DFT results

transition-state theory on optB88-vdW//r²SCAN+rVV10 run on bare Ru(0001) surface, reaction Hf(NMe2)4 → Hf(NMe2)3* + NMe2* (Hf(NMe2)4 = tetrakis(dimethylamido)hafnium) at a full inhibitor layer of phenol (bound by phenol → C6H5O* + ½ H2; 2.5 per nm²), 1.57 nm² surface unit cell, gas-phase pressure of 10 Pa (remark: not checked against measurements; from a constrained structure, not a true saddle; the inhibitors move aside, over an unknown barrier; with estimated vibrations) finished: log10 of the net turnover frequency in s⁻¹ at 150 °C, neglecting competing reactions = -13.4, log10 of the net turnover frequency in s⁻¹ at 250 °C, neglecting competing reactions = -12.1, log10 of the net turnover frequency in s⁻¹ at 350 °C, neglecting competing reactions = -11.2
transition-state theory on ωB97M-V//r²SCAN+rVV10 run on OH-terminated amorphous SiO2 (4.1 OH nm⁻²), reaction O-H* + NiCp2 → O-Ni(C5H5)* + CpH (NiCp2 = bis(cyclopentadienyl)nickel) at a full inhibitor layer of (dimethylamino)trimethylsilane (bound by SiMe3(NMe2) + H* → SiC3H9* + C2H7N; 2.8 per nm²), less one molecule per cell,, 1.45 nm² surface unit cell, gas-phase pressure of 10 Pa (remark: not checked against measurements; one patch of a glass that a learned potential made; the slab has a lower form; with estimated vibrations) finished: log10 of the net turnover frequency in s⁻¹ at 150 °C, neglecting competing reactions = -7.0, log10 of the net turnover frequency in s⁻¹ at 250 °C, neglecting competing reactions = -5.8, log10 of the net turnover frequency in s⁻¹ at 350 °C, neglecting competing reactions = -4.9
transition-state theory on HSE06-D3(BJ)//r²SCAN+rVV10 run on OH-terminated amorphous HfO2 (6.7 OH nm⁻²), reaction O-H* + Hf(NO3)4 → O-Hf(NO3)3* + HNO3 at a full inhibitor layer of acetic acid (bound by AcOH + OH* → C2H3O2* + H2O; 6.7 per nm²), less one molecule per cell,, 1.19 nm² surface unit cell, gas-phase pressure of 10 Pa (remark: not checked against measurements; a surface atom is drawn up, over an unknown barrier; from a constrained structure, not a true saddle; one patch of a glass that a learned potential made; with estimated vibrations) finished: log10 of the net turnover frequency in s⁻¹ at 150 °C, neglecting competing reactions = -4.0, log10 of the net turnover frequency in s⁻¹ at 250 °C, neglecting competing reactions = -3.4, log10 of the net turnover frequency in s⁻¹ at 350 °C, neglecting competing reactions = -3.4
transition-state theory on rev-vdW-DF2//r²SCAN+rVV10 run on bare Cu(111) surface, reaction HfCp(OMe)3 → C8H13HfO3* + H* (by C-H scission; HfCp(OMe)3 = (cyclopentadienyl)trimethoxohafnium), 0.88 nm² surface unit cell, gas-phase pressure of 10 Pa (remark: this method missed its lab check on sticking probabilities; assumes that the H is carried off; crowded by its periodic images) finished: log10 of the net turnover frequency in s⁻¹ at 150 °C, neglecting competing reactions = -6.9, log10 of the net turnover frequency in s⁻¹ at 250 °C, neglecting competing reactions = -6.3, log10 of the net turnover frequency in s⁻¹ at 350 °C, neglecting competing reactions = -5.8, log10 of the net turnover frequency in s⁻¹ at 450 °C, neglecting competing reactions = -5.4
transition-state theory on rev-vdW-DF2//r²SCAN+rVV10 run on clean TiN(100), reaction [C4H7O2]* + Ru(tmm)(CO)3 → [C4H7O2]Ru(tmm)(CO)2* + CO (Ru(tmm)(CO)3 = tricarbonyl(trimethylenemethane)ruthenium) at a full inhibitor layer of butanoic acid (bound by nPrCOOH → C4H7O2* + ½ H2; 5.6 per nm²), 1.78 nm² surface unit cell, gas-phase pressure of 10 Pa (remark: not checked against measurements; from a constrained structure, not a true saddle; its electronic state is in doubt; the final products' energy is unknown; with estimated vibrations) finished: log10 of the net turnover frequency in s⁻¹ at 150 °C, neglecting competing reactions = -89.6, log10 of the net turnover frequency in s⁻¹ at 250 °C, neglecting competing reactions = -72.9, log10 of the net turnover frequency in s⁻¹ at 350 °C, neglecting competing reactions = -61.6
transition-state theory on optB88-vdW//r²SCAN+rVV10 run on bare W(110) surface, reaction Hf(NMe2)4 → C8H23HfN4* + H* (by C-H scission; Hf(NMe2)4 = tetrakis(dimethylamido)hafnium) at a full inhibitor layer of dichlorodimethylsilane (bound by SiMe2Cl2 → SiC2H6* + 2 Cl*; 2.0 per nm²), less one molecule per cell,, 1.48 nm² surface unit cell, gas-phase pressure of 10 Pa (remark: not checked against measurements; assumes that the H is carried off; with estimated vibrations) finished: log10 of the net turnover frequency in s⁻¹ at 150 °C, neglecting competing reactions = 3.1, log10 of the net turnover frequency in s⁻¹ at 250 °C, neglecting competing reactions = 1.2, log10 of the net turnover frequency in s⁻¹ at 350 °C, neglecting competing reactions = 0.0